DFT results

| formula | space group | case | theory | average outward displacement of the defect's nearest neighbors [Å] | maximum change in position of a host atom [Å] |
|---|---|---|---|---|---|
| SnAg2Sb | P2_1/m | neutral Sn_Ag center (site 1 of 2), supercell of 32 atoms | r²SCAN | 0.133 | 0.308 |
| InSc3Y2N6 | C2 | neutral V_Sc center (site 2 of 3), supercell of 36 atoms | r²SCAN | 0.191 | 0.226 |
| MoV2TiO10 | P4 | neutral Vac_O center (next to 1 Mo and 1 V), supercell of 28 atoms | r²SCAN | 0.030 | 0.826 |
| AuCs5O2Se | P4/mmm | neutral Se_Au center, supercell of 36 atoms | r²SCAN | 0.015 | 0.042 |